Calculated properties

Calculations on In migration by the vacancy mechanism in Mo3Al (space group Pm-3n) (on Mo's site, paired with a vacancy of Mo) with r2SCAN meta-GGA yield a Bader charge on In at the saddle point of -0.35 e, a local magnetic moment on In in the transition state of 0 μB, a relaxation volume ΔV$_{rel}$ at the transition state of 5.6 Å^3, a closest In-Mo contact in the saddle-point configuration of 2.67 Å and a closest In-Al contact in the saddle-point configuration of 2.73 Å.
With r2SCAN meta-GGA, we obtain for an In substitutional on N in tetragonal Ta$_{4}$N$_{3}$ (space group I4/mmm, no. 139) (vacancy-ordered rock-salt structure, the lowest of the inequivalent sites) a q$_{Bader}$(In) of -0.94 e, an atomic magnetic moment of indium of 0 μB, a defect relaxation volume of 20.1 Å^3, a d$_{min}$(In-Ta) of 2.50 Å and a d$_{min}$(In-N) of 3.11 Å.
Calculations on an In atom (in C5H13InNO; bonded to C and O, and to 2 O of the surface) of the adsorbed product of the step O-InMe(dmp)* + H2O → O-In(OH)(dmp)* + CH4 (earlier: InMe2(dmp) binds at O-H and loses Me as CH4; dmp = 3-dimethylaminopropyl) on hydroxylated wurtzite ZnO(0001) (5.6 bridging OH/nm²) (coverage 0.92 per nm²) with r2SCAN on r2SCAN+rVV10 geometries (remark: the slab has an unscreened polarization field; the product may have lower forms) yield a Bader effective charge of indium in the ground state of 1.63 e, a final-state Bader charge of In, including the core-hole charge of 2.01 e and a change in adsorbate Bader electron population from the ground state to the core-hole state (overestimates electron transfer) of 0.31.
Calculations on a complex of a Be substitutional on In and a Mg substitutional on In in zinc-blende indium phosphide (space group F$\bar{4}$3m, no. 216) (charge 0) with r2SCAN meta-GGA yield a mean Bader charge per atom for 2 In atoms lying 5.4 Å from the defect center of 0.82 e, a Bader charge of one In atom 6.2 Å from the defect center of 0.82 e and a Bader charge of one In atom 6.6 Å from the defect center of 0.78 e.
With r2SCAN meta-GGA, we obtain for vacancy-mediated migration of In in cubic niobium carbide (space group Fm$\bar{3}$m, no. 225) (on Nb's site, paired with a vacancy of Nb) a Bader charge on In at the saddle point of 0.76 e, a local magnetic moment on In in the transition state of 0 μB, a relaxation volume ΔV$_{rel}$ at the transition state of 6.8 Å^3 and a closest In-C contact in the saddle-point configuration of 2.21 Å.
Calculations on an In atom (in a molecule with no bond to the surface; bonded to 3 C) of intact adsorbed InMe3 on H/Ru(0001) (1 ML, fcc hollow) (coverage 0.99 per nm²) with r2SCAN on r2SCAN+rVV10 geometries yield a Bader effective charge of indium in the ground state of 1.17 e.
Calculations on an In atom (bonded to 2 C, and to O of the surface) of intact adsorbed InMe3 on bare a-Al$_{2}$O$_{3}$ surface (coverage 0.90 per nm²) with r2SCAN on r2SCAN+rVV10 geometries (remark: one small patch, and a learned potential made the glass; partly dissociated, with a bond stretched by over 18%; at best metastable, as a reacted form is lower) yield a Bader effective charge of indium in the ground state of 1.32 e, a final-state Bader charge of In, including the core-hole charge of 1.71 e and a change in adsorbate Bader electron population from the ground state to the core-hole state (overestimates electron transfer) of 0.15.
Calculations on In migration by the vacancy mechanism in Ru2Al3 (space group I4/mmm) (on Al's site, paired with a vacancy of Al) with r2SCAN meta-GGA yield a Bader charge on In at the saddle point of -0.06 e, a local magnetic moment on In in the transition state of 0 μB, a relaxation volume ΔV$_{rel}$ at the transition state of 1.2 Å^3, a closest In-Ru contact in the saddle-point configuration of 2.62 Å and a closest In-Al contact in the saddle-point configuration of 2.63 Å.
With r2SCAN meta-GGA, we obtain for In on Ti's site in TiAlN2 (space group I41/amd) (an ordered alloy) a q$_{Bader}$(In) of 1.74 e, an atomic magnetic moment of indium of 0 μB, a defect relaxation volume of 7.1 Å^3 and a d$_{min}$(In-N) of 2.15 Å.